Crystal & Space group & System & Method & Remark & Total spin moment for q = +3 [μ_B] \\
\hline
α-Al$_{2}$O$_{3}$ & R$\bar{3}$c & complex of an O self-interstitial and C on the Al site (O$_{\mathrm{i}}$–C$_{\mathrm{Al}}$) & HSE06 hybrid DFT & the host may rearrange around C_Al–O_i(+3) & 2 \\